Simulation summary

formula  space group  system  functional  result
V2WNb2  No. 166  -  SevenNet-l3i5 (machine-learned potential)  formation energy -0.1 eV/atom
Sc2SbTe  R3m  -  DFT (r2SCAN)  formation energy -1.2 eV/atom
Zn3Se2Te  No. 21  -  DFT (r2SCAN)  lowest optical phonon at the zone centre (negative if imaginary) 52.31 cm⁻¹; mean lattice thermal conductivity at 300 K 3.962 W/(m K); mean lattice thermal conductivity at 300 K with a single isotope of each element 4.019 W/(m K)
TlSbTeO6  P312  +1% biaxial strain in the (0001) plane  hybrid DFT (HSE06)  calculated band gap 2.7 eV
Rh5Ni  P4/mmm  -2% uniaxial strain along [001]  hybrid DFT (HSE06)  volume 13 Å³/atom
Ge3Si6C  No. 8  -  DFT (r2SCAN)  calculated band gap 0.2 eV
tetragonal BaO2  I4/mmm  +1.5% uniaxial strain along [110]  PBEsol+D3(BJ)  energy relative to the unstrained cell 1.505 meV/atom; uniaxial stress, positive in tension 2.140 GPa
Sr2Bi2O7  No. 74  uniaxially strained by -0.8% along [001]  DFT-PBEsol  volume 15 Å³/atom